Simulation summary

We ran RPBE on a single Cu adatom on the Al(111) surface whose outermost layer is one-quarter Ge (remark: the same calculation in r2SCAN+rVV10 missed its lab check on metal adatoms; the adatom is metastable, as it's lower once it enters or rearranges the surface; the added element's arrangement is assumed) and found that its adsorption energy from the free atom (negative if bound) is -2.460 eV.

We ran HSE06+D3(BJ)//r2SCAN+rVV10 on a single Ag atom adsorbed on the bare (-111) surface of monoclinic ZrO2 (remark: the same calculation in r2SCAN+rVV10 missed its lab check on metal adatoms) and found that its adsorption energy from the free atom (negative if bound) is -0.795 eV.